{"formula": "α-silicon nitride", "sg": "No. 159", "case": "platinum on the silicon site (Pt_Si), on the 6c site with 4 N neighbours at a mean 1.74 Å", "xc": "DD-RSH-CAM", "shortest Pt–N bond length, q = +2 [Å]": 1.82, "distance of the Pt atom from the lattice site, charge +2 [Å]": 0.33, "shortest Pt–N bond length, q = +1 [Å]": 1.84, "distance of the Pt atom from the lattice site, charge +1 [Å]": 0.34, "shortest Pt–N bond length, q = 0 [Å]": 1.85, "distance of the Pt atom from the lattice site, charge 0 [Å]": 0.38}